DFT results

At the PBE level, tetragonal PbAs2Sb2O9 (I4/mmm, No. 139) (at 5 GPa) shows a unit-cell edge length a of 4.076 Å, a c of 24.61 Å, a density ρ of 6.048 g/cm^3, a mean nearest-neighbour distance of 1.997 Å, a min. O–1NN distance of 1.721 Å and a first-shell O bond distance (max.) of 2.082 Å.